When GeHf3O8 in C2, No. 5 is calculated with r²SCAN+rVV10, the mean electron effective mass is 0.68 electron masses.
When ScNbO4 in Pmn21 (on the lattice of YNbO4) is calculated with DFT (PBEsol) (remark: doubtful), the mean electron effective mass is 4.41 electron masses.
When PbBi2TiO6 in R32, No. 155 (at 6 GPa) is calculated with DFT (PBE), the mean electron effective mass is 3.24 electron masses.
When Pb6SeTe5 in P-3m1 (-2% uniaxial strain along [11-20]) is calculated with DFT (PBEsol), the mean electron effective mass is 0.12 electron masses.
When Nb2Mo2O11 in R-3m, No. 166 (on the lattice of V2Mo2O11) is calculated with r²SCAN+D3(BJ)-ATM, the mean electron effective mass is 0.65 electron masses.
We ran r²SCAN+rVV10 on WMoS4 in P-6m2, No. 187 (+1.5% biaxial strain in the (0001) plane, other dimensions held) and found that its mean electron effective mass is 0.60 electron masses.
When a sheet of InGaSe2 is calculated with DFT (r2SCAN), the mean electron effective mass is 0.17 electron masses.
When Sc2GaAlO6 in Cm, No. 8 is calculated with WC, the mean electron effective mass is 0.44 electron masses.
When a sheet of GeSnS2Se2 (+1.2% uniaxial strain along a shortest lattice vector) is calculated with DFT (LDA), the mean electron effective mass is 0.33 electron masses.
When NaLi2CuHfSe4 in P-42m, No. 111 is calculated with rVV10, the mean electron effective mass is 0.52 electron masses.
We ran rev-vdW-DF2 on SiBr4 in P21/c (+1.5% biaxial strain in the (100) plane) and found that its mean electron effective mass is 0.62 electron masses.
When BaCaSn2O6 in P4/mmm, No. 123 is calculated with DFT (PBE), the mean electron effective mass is 0.18 electron masses.
We ran DFT (PBEsol) on SnPbZrTiO6 in Imm2 (remark: doubtful) and found that its mean electron effective mass is 0.90 electron masses.
When Ti2SiO6 in C2 (-3% uniaxial strain along [001], other dimensions held) is calculated with DFT (r2SCAN) (remark: doubtful), the mean electron effective mass is 1.83 electron masses.
We ran DFT (PBEsol) on MgBeZn2S4 in R3m, No. 160 (+2.4% uniaxial strain along [1-100], other dimensions held) and found that its mean electron effective mass is 0.21 electron masses.
We ran PBE+D3 on In2Al5Sb7 in I-4m2, No. 119 (remark: doubtful) and found that its mean electron effective mass is 0.06 electron masses.
When Mg3ZnSi2O8 in R-3m, No. 166 (+1.6% biaxial strain in the (0001) plane) is calculated with DFT (PBEsol), the mean electron effective mass is 0.32 electron masses.
We ran optB86b-vdW on BaSrTi2O6 (BST50) in Cm, No. 8 (+1.5% shear strain between [100] and [010]) and found that its mean electron effective mass is 0.67 electron masses.
We ran SCAN on Sn4S5Se3 in Cm and found that its mean electron effective mass is 0.37 electron masses.
We ran PBE+D3(BJ) on ZrSn2S5Se in P3m1, No. 156 and found that its mean electron effective mass is 0.61 electron masses.
We ran PBE+D3 on In3GaSe4 in P3m1, No. 156 (+2% uniaxial strain along [11-20]) (remark: doubtful: the gap is so narrow that the bands may be inverted) and found that its mean electron effective mass is 0.06 electron masses.
We ran TPSS on CdPbO2 in P4mm, No. 99 and found that its mean electron effective mass is 0.68 electron masses.
We ran DFT (PBE) on FeAsS (iron arsenic sulfide) in P21/c, No. 14 (-1% biaxial strain in the (100) plane) and found that its mean electron effective mass is 2.52 electron masses.
We ran DFT (r2SCAN) on In5ScN6 in P31m, No. 157 and found that its mean electron effective mass is 0.15 electron masses.